Simulation summary

- IRu2Y2 (R-3m): DFT (r2SCAN) formation enthalpy -0.66 eV per atom
- NaIO3 (Pnma): PBE0 Eg (PBE0) 5.86 eV
- CeMg2Si2-type As2BaPd2: r²SCAN+rVV10 V/N 21.8 Å³ per atom
- Lu4Nb3VO16 (P2): r²SCAN+rVV10 formation enthalpy -3.42 eV per atom
- Ga5GeNa (P4/nmm): r²SCAN+rVV10 theoretical bandgap 0.00 eV
- Ag2BaInSn (I4mm): DFT (r2SCAN) formation enthalpy -0.40 eV per atom
- PdSeTe (P-3m1): r²SCAN+rVV10 hyperbolic bandwidth 0.00 eV, C* (CIE L*C*h) 2, L* value 90, a* -1, color coordinate b* 2, lowest plasma energy ħω_p over all polarisations 4.82 eV
- Mg3AlN3 (R3m), compare: mixture: PBEsol against the same mixture E(compound) − E(competing-phase mixture) in PBEsol 70 meV per atom
- AsO3Sb (P2_1/c): r²SCAN+rVV10 formation enthalpy -1.35 eV per atom
- Ge2I2Po (R3m): DFT (r2SCAN) electronic dielectric constant 11.15
- AuH2KSe2 (C2): r²SCAN+rVV10 theoretical bandgap 2.78 eV
- O8P2PbZr (I-4m2): DFT (r2SCAN) crystal density 5.51 g cm⁻³, decomposition energy ΔEd (compound minus competing phases) 153 meV per atom, cohesive energy Ec 5.68 eV per atom
- LuO3Sb (R-3): r²SCAN+rVV10 V/N 17.2 Å³ per atom
- Au3Bi2Rb3 (R-3m): DFT (r2SCAN) net magnetization 0.00 μB/atom
- Sb4Te2Se (R-3m), temperature: 300, doping: 20: DFT (r2SCAN) two-signed thermoelectric power at T = 300 K -37 uV/K
- Cu2I4LiRb (I222): r²SCAN+rVV10 net magnetization 0.00 μB/atom
- AlCu2Zn (Fm-3m): DFT (PBE) V/N 13.1 Å³ per atom
- ordered Cs1.5Na1.5As (R-3m): r²SCAN+rVV10 formation enthalpy -0.47 eV per atom
- CIn7Nb2 (R-3m): r²SCAN, from the optical spectrum free-carrier plasma frequency ωp 5.26 eV
- AuNaS (Cmcm): r²SCAN+rVV10 V/N 22.3 Å³ per atom
- ThTe2Br2 (C2/m): r²SCAN+rVV10 vertical energy spacing from the valence band edge to the next band below 0.78 eV, minimum energy separation to the next conduction band for states near the CBM 1.03 eV, smallest separation ΔE_min to the next band for near-edge hole states 0.66 eV, max(⟨me*⟩, ⟨mh*⟩) 0.68 m0, contrast in directionality between electrons and holes 10.6
- Ca2SnAsBr5 (P3m1): r²SCAN+rVV10 V/N 32.0 Å³ per atom
- OPb2S (P2_1/m): r²SCAN+rVV10 formation enthalpy -0.90 eV per atom
- CdP2Si chalcopyrite: DFT (r2SCAN) V/N 21.2 Å³ per atom